Simulation summary

crystal & system & functional & remark & result \\
\hline
nonpolar o-phase (Pbcn) ZrO$_{2}$ (001) film with 6 layers of metal ions and vacuum on both sides & orientation given for a 5.0 × 5.6 × 5.2 Å bulk cell, each surface carrying 2 adsorbed H$_{2}$O per 28 Å² & HSE06 on r²SCAN+rVV10 geometries & the same calculation in r2SCAN+rVV10 missed its lab check; the Pbcn crystal isn't quite a minimum; it may have no barrier to the lower form; only metastable & surface energy (mean of both faces, relative to the crystal and free H2O at 0 K) -0.14 J/m² \\
a free-standing (110) film of 6 cation layers cut from tetragonal (P42/nmc) HfO2 & indexed on a 3.6 × 3.6 × 5.2 Å cell, at +3% biaxial strain, bare, held to its symmetry & PBEsol on r²SCAN+rVV10 geometries & not checked against measurements; keeps its phase only while its symmetry is held & surface energy (mean of both faces, relative to the equally strained crystal) 2.10 J/m²; energy relative to the bulk monoclinic (P21/c) phase without strain 813.5 meV per cation; magnitude of the difference between its faces' vacuum levels 0.00 eV \\
free-standing (100) slab of monoclinic (P21/c) Hf$_{0.5}$Zr$_{0.5}$O$_{2}$ with 6 cation layers & Hf/Zr/Hf/Zr plane sequence, 2 substitutional NH on O sites per side per 27 Å² cell & r²SCAN+rVV10 & not checked against measurements & surface energy (mean of both faces, relative to the crystal and free NH3 and H2O at 0 K) 3.08 J/m²; energy relative to the bulk monoclinic (P21/c) phase and free NH3 and H2O at 0 K 877.9 meV per cation; energy change from the bare film (per O replaced by NH, taking up NH3 and giving off H2O, negative if favorable) 0.866 eV \\